Computed values

We ran HSE on SnSi5 (Cmc21) and found that its density of states within about 0.4 eV of the Fermi level is 0.020 states/eV per atom.

When a neutral Rh vacancy (V_{Rh}) in rhombohedral Sr2Rh3Zn (R-3m, #166) (24-atom supercell) is calculated with TM, the density of states within about 0.4 eV of the Fermi level is 0.810 states/eV per atom.

We ran HSE on a neutral Hf vacancy in HfZrAu2Ge4 (P4mm) (32-atom cell) and found that its density of states within about 0.4 eV of the Fermi level is 0.352 states/eV per atom.

When tetragonal SrPdRhGe2 (P4/nmm, #129) is calculated with rev-vdW-DF2, the density of states within about 0.4 eV of the Fermi level is 0.449 states/eV per atom.

We ran BEEF-vdW on La2YGa6 (R-3m) and found that its density of states within about 0.4 eV of the Fermi level is 0.541 states/eV per atom and its energy of mixing from LaGa2 and YGa2 in the P6/mmm structure is 9.982 meV/atom.

We ran GGA-PBEsol on a neutral N vacancy (site 2 of 4) in Ga3AlN2Sb2 (P1) (32-atom cell) and found that its density of states within about 0.4 eV of the Fermi level is 0.226 states/eV per atom.

When cubic Ba2ScHfO6 (Fm-3m, #225) is calculated with HLE17, the density of states within about 0.4 eV of the Fermi level is 0.730 states/eV per atom.

When Ba3SnN (Pm-3m) is calculated with BLYP, the density of states within about 0.4 eV of the Fermi level is 1.191 states/eV per atom.